First-principles data

- MgSnS3 in P1: mBJ hole mass (harmonic mean over directions) 1.271 m_e
- monoclinic Ga2B3N3P2 in Cm: GLLB-SC hole mass (harmonic mean over directions) 0.392 m_e
- Cs2HgCl4 in P21, +0.8% biaxial strain in the (010) plane: PBEsol+D3(BJ) (remark: doubtful: it relaxed to a cell whose proportions differ from the given one's by over 8%) hole mass (harmonic mean over directions) 0.959 m_e, energy relative to the unstrained cell 0.454 meV/atom, mean in-plane stress, positive in tension 0.271 GPa
- ideal β-cristobalite GeO2 in Fd-3m: optB88-vdW (remark: doubtful) hole mass (harmonic mean over directions) 1.840 m_e
- triclinic CsSrCl3 (cesium strontium chloride) in P1, lattice fixed to that of CsSrBr3: PBE (remark: doubtful) hole mass (harmonic mean over directions) 3.247 m_e
- manganese aluminum oxide spinel: PBEsol (remark: doubtful) hole mass (harmonic mean over directions) 4.106 m_e
- rhombohedral MnHfO3 in R3c, -0.75% (0001) biaxial strain: PBE (remark: doubtful) hole mass (harmonic mean over directions) 6.293 m_e
- monoclinic AlNbO4 (aluminium niobate) in P2_1/c, P = 9 GPa: PW91 hole mass (harmonic mean over directions) 1.601 m_e
- tetragonal ordered Hf0.5Zr0.5SnO4 in I-4: PBEsol (remark: doubtful) hole mass (harmonic mean over directions) 2.071 m_e
- trigonal ordered Hf0.75Ti0.25S2 in P-3m1: rev-vdW-DF2 hole mass (harmonic mean over directions) 0.835 m_e
- orthorhombic ordered GeS0.25Se0.75 in Pmc2_1: LDA hole mass (harmonic mean over directions) 0.348 m_e
- rhombohedral CdMg6Se3Te4 in R3m: PBEsol hole mass (harmonic mean over directions) 0.361 m_e
- rhombohedral ordered Mg0.4Zn0.6O in R-3m: r2SCAN hole mass (harmonic mean over directions) 1.246 m_e
- InGa4P5 in I-4, on the lattice of InGa4As5: PBE hole mass (harmonic mean over directions) 0.129 m_e
- trigonal ordered SnS1.5Se0.5 in P3m1, -1.2% (0001) biaxial strain: PBE+D3(BJ) hole mass (harmonic mean over directions) 0.499 m_e, energy relative to the unstrained cell 3.144 meV/atom, mean in-plane stress, positive in tension -1.782 GPa
- trigonal Ga2AlN3 in P3m1, +3% (0001) biaxial strain, out-of-plane dimension fixed: PBEsol hole mass (harmonic mean over directions) 0.453 m_e, energy relative to the unstrained cell 28.25 meV/atom, mean in-plane stress, positive in tension 12.93 GPa
- monoclinic ordered InSe0.25S0.75 in Pm, shear strain of +3.6% between the [001] and [010] directions: PBE (remark: doubtful: it relaxed to a cell whose proportions differ from the given one's by over 8%) hole mass (harmonic mean over directions) 0.690 m_e, energy relative to the unstrained cell 1.614 meV/atom, shear stress 0.541 GPa
- In2GeHfO7 in Cm: PBEsol (remark: doubtful) hole mass (harmonic mean over directions) 2.165 m_e
- tetragonal BaPbSn2O6 in P4/mmm: PBEsol (remark: doubtful) hole mass (harmonic mean over directions) 1.429 m_e
- CsYOS in Pmm2: PW91 hole mass (harmonic mean over directions) 0.931 m_e
- monoclinic InGa3Al2P6 in Pm, +0.5% uniaxial strain parallel to [010]: PBE (remark: doubtful) hole mass (harmonic mean over directions) 0.273 m_e
- rhombohedral ordered Mg0.75Zn0.25O in R-3m, P = 6 GPa: PBE hole mass (harmonic mean over directions) 1.151 m_e
- Zn2HfGeO6 in R3: PBEsol hole mass (harmonic mean over directions) 3.511 m_e
- tetragonal ordered Mg0.5Zn0.5SnO2 in P4/nmm, P = 3 GPa: PBE+D3(BJ) hole mass (harmonic mean over directions) 0.684 m_e
- monoclinic In2BAl3N6 in Cm: PBEsol hole mass (harmonic mean over directions) 0.620 m_e
- AgBiSeTe in R3m, +2.4% biaxial strain in the (11-20) plane: PBEsol hole mass (harmonic mean over directions) 0.271 m_e, energy relative to the unstrained cell 2.774 meV/atom, mean in-plane stress, positive in tension 0.644 GPa
- tetragonal LiBiSn2O6 in P4/mmm: PBEsol (remark: doubtful) hole mass (harmonic mean over directions) 1.563 m_e
- Ge3Si3N8 in R3, +1.6% biaxial strain in the (0001) plane, other dimensions held: LDA hole mass (harmonic mean over directions) 1.372 m_e, mean in-plane stress, positive in tension 9.051 GPa
- monoclinic ordered YSc0.5In1.5N3 in C2, +0.8% uniaxial strain parallel to [001]: r2SCAN (remark: doubtful) hole mass (harmonic mean over directions) 0.834 m_e
- tetragonal BiTaO4 (bismuth tantalate) in I4_1/a, lattice fixed to that of BiVO4: PBE hole mass (harmonic mean over directions) 1.440 m_e
- rhombohedral aluminium carbide in R-3m: r2SCAN hole mass (harmonic mean over directions) 0.751 m_e
- SrCaPbTiO6 in I-4: PBEsol (remark: doubtful) hole mass (harmonic mean over directions) 8.442 m_e